{"formula": "RbNaRuO3", "sg": "C2/c", "xc": "r2SCAN", "NN Ru–O separation [Å]": 1.85, "NN Na–O separation [Å]": 2.30, "NN Rb–O separation [Å]": 2.88}
{"formula": "Al2O3", "sg": "C2/m", "xc": "r2SCAN", "NN Al–O separation [Å]": 1.77}
{"formula": "Y3PtAu2", "sg": "No. 123", "xc": "r2SCAN", "NN Y–Pt separation [Å]": 3.03, "NN Y–Au separation [Å]": 3.09}
{"formula": "Cs3SrZn2F9", "sg": "P-3m1", "xc": "r2SCAN", "NN Zn–F separation [Å]": 2.04, "NN Sr–F separation [Å]": 2.40, "NN Cs–F separation [Å]": 3.05}
{"formula": "Ca4Cu3Au", "sg": "Pmm2", "xc": "r2SCAN", "shortest Cu–Cu distance [Å]": 2.45, "NN Cu–Au separation [Å]": 2.60, "NN Ca–Cu separation [Å]": 2.97, "NN Ca–Au separation [Å]": 3.10}
{"formula": "TaRuIrGa", "sg": "No. 119", "xc": "r2SCAN", "NN Ru–Ga separation [Å]": 2.70, "NN Ta–Ir separation [Å]": 2.70, "NN Ta–Ru separation [Å]": 2.70}
{"formula": "D022 VPd3", "xc": "r2SCAN", "shortest Pd–Pd distance [Å]": 2.72, "NN V–Pd separation [Å]": 2.72}
{"formula": "K8ThMo6O24", "sg": "No. 2", "xc": "r2SCAN", "NN Mo–O separation [Å]": 1.74, "NN Th–O separation [Å]": 2.32, "NN K–O separation [Å]": 2.62}